Calculated properties

We ran r²SCAN on MnPd5Au2 (space group I4/mmm) and found that its average QTAIM atomic volume of Mn is 10.9 Å3, its average QTAIM atomic volume of Pd is 15.5 Å3 and its average QTAIM atomic volume of Au is 17.9 Å3.
When C₁₄H₁₀Cl₂O₂ (space group P1̄, #2) is calculated with r2SCAN+rVV10, the number of 3p electrons per chlorine atom in filled states is 5.1 and the occupied Cl 3p band center relative to the valence band maximum is -2.92 eV.
When Ti₃Mn₂Ag (space group P4/mmm, #123) is calculated with r²SCAN, the wavelength of the reflectance dip is 690 nm and the dip reflectivity R_dip is 52 %.
When Sr₂AuZn (space group P2₁/m, #11) is calculated with r²SCAN, the electric field gradient Vzz at Zn is 4.26 ×10²¹ V/m², the Zn quadrupolar asymmetry parameter ηQ is 0.59, the magnitude of CQ(Zn) is 12.6 MHz and the highest NQR transition frequency for Zn is 3.55 MHz.
We ran r²SCAN on ZrPd₉Te₂ (space group P4/mmm, #123) and found that its E_f is -0.4 eV/atom.
When Sr2Co(BO3)2 (space group C2/m) is calculated with r2SCAN+U, the electric field gradient Vzz at Sr is 4.99 ×10²¹ V/m², the Sr quadrupolar asymmetry parameter ηQ is 0.11, the magnitude of CQ(Sr) is 36.8 MHz, the highest NQR transition frequency for Sr is 6.13 MHz, the electric field gradient Vzz at Co is 9.87 ×10²¹ V/m² and the Co quadrupolar asymmetry parameter ηQ is 0.53.
We ran r²SCAN on Y₂PtZn₂ (space group C2/m, #12) and found that its atomic volume is 21 Å3/atom.
When LuOsB₂ (space group Pnma, #62) is calculated with r²SCAN, the mean ε2 over 800–2500 nm (interband only, no Drude term) is 24.